The initial uptake of tricarbonyl(trimethylenemethane)ruthenium after the inhibitor butanal (100 Pa; a full layer wherever it stays) on bare C54-TiSi2(001) surface relative to amorphous SiO2 (OH density 4.1 nm⁻²) (gas-phase precursor at a pressure of 10 Pa) was studied in transition-state theory on rev-vdW-DF2//r2SCAN+rVV10 (no better than guessing on published processes) (remark: this method missed its lab check on sticking probabilities; first steps on ideal surfaces, not a film's selectivity; one patch of a glass that a learned potential made; the reference surface relaxed to a lower form; the slab has a lower form; this approach missed its lab check on selectivity; uptake on TiSi2(001) is rough), where its lg of the uptake rate on TiSi2(001) relative to that on SiO2, at 150 °C equals -20.4.